With r2SCAN-L, we obtain for NiSn2 (Fm-3m, #225) (remark: doubtful) an average electron speed at the Fermi level of 8.556 10⁵ m/s. Calculations on ScZrRuCu (F-43m, #216) with AM05 (remark: doubtful) yield an average electron speed at the Fermi level of 4.102 10⁵ m/s.